Crystal, Symmetry, System, Theory, Remark, Surface energy [J/m2]
WAlN2, P3m1, "(11-20) surface, 8.9 Å film", PET-OMat-S (machine-learned potential), -, 1.52
monoclinic HfO2, P21/c, "(010) surface, 5.2 Å film", DFT (PBE), doubtful: the cell's symmetry or starting geometry may have kept it from a lower structure, 2.39